Simulation summary

## an As vacancy with added 2 F near the interface of Al2O3 on cation-terminated In0.5Ga0.5As(001), 2.0 Å into the In0.5Ga0.5As from interface 1, the upper cation-terminated (001) face of In0.5Ga0.5As against Al2O3
hybrid DFT (HSE06) results
remark: one site in one model; one charge is only metastable; this method missed its lab check
E_t − E_v (+1/0), In₀.₅Ga₀.₅As: 1.24 eV
E_t − E_v (+1/-1), In₀.₅Ga₀.₅As: 0.80 eV